DFT results

Q: What does r²SCAN+rVV10 give for Pb1 Te2 in Pnnm, No. 58?
A: The valence-band separation Ev1 − Ev2 is 0.00 eV.

Q: What does r2SCAN meta-GGA give for FeNi5Pt2 in I4/mmm?
A: The average volume per atom is 12.1 Å3/atom.

Task: estimate the HSE06 hybrid DFT result for Sr2EuCu2GaO7 in Ima2.
Answer: calculated electronic band gap 2.57 eV

Task: estimate the r²SCAN+rVV10 result for Au1 Ba8 Rh3 in R-3m, No. 166.
Answer: minimum Ba–Rh interatomic distance 3.03 Å and minimum Ba–Au interatomic distance 3.22 Å

Task: estimate the r2SCAN meta-GGA result for Rh2 Ta3 V3 in Pmm2, No. 25.
Answer: volume-normalised absorption cross-section of a small spherical particle in water over 400–700 nm 11 μm²/μm³ and volume-normalised absorption cross-section of a small spherical particle in water over 700–1350 nm 2.7 μm²/μm³

Task: estimate the r²SCAN+U+rVV10 result for KNiRuCl6 in P312.
Answer: ab-plane effective electron mass 43 m0

Task: estimate the r²SCAN shifted to the HSE06 gap result for F6 Ra1 Re1 in R-3m, No. 166.
Answer: direct absorption onset at α = 1 μm⁻¹ 6.00 eV, calculated offset of the absorption onset above the band gap 1.92 eV, direct absorption onset at α = 10 μm⁻¹ 7.79 eV, α_direct at λ = 589 nm 0.00 per μm and η_max of an ideal 0.5 μm thick solar cell (direct transitions only) 0.0 %

Task: estimate the r2SCAN meta-GGA result for Ce1 Cu2 S4 Tl2 in C2/m, No. 12.
Answer: copper 3d occupation number per atom 9.7, centroid of the occupied Cu 3d PDOS (E_VBM = 0) -2.13 eV, sulfur 3p occupation number per atom 4.7 and centroid of the occupied S 3p PDOS (E_VBM = 0) -3.04 eV

Q: What does r2SCAN meta-GGA give for MgP4 in P41212?
A: The nearest-neighbour P–P distance is 2.19 Å and the minimum Mg–P interatomic distance is 2.63 Å.

Task: estimate the r2SCAN meta-GGA result for the 119Sn Mössbauer spectrum of ordered Cs0.5Rb1.5MgSn in Pm, No. 6.
Answer: mean isomer shift δ with respect to CaSnO3 or SnO2 2.08 mm/s

Task: estimate the r²SCAN+U+rVV10 result for Cl9 Cs3 Fe2 in P6_3/mmc, No. 194.
Answer: mean Fe spin magnetic moment including the spin polarization it induces 5 μ_B

Q: What does r²SCAN+rVV10 give for C15H8OCl4 in P1, No. 1?
A: The valence-band separation Ev1 − Ev2 is 0.43 eV.